Compound, Space group, System, Functional, Volume [Å³ per atom]
Ga6AsSb5, Cm, ε_biax = -0.5% in the (001) plane, DFT (PBEsol), 27
La2NP, R-3m, ε_biax = -3% in the (0001) plane, DFT (PBE), 22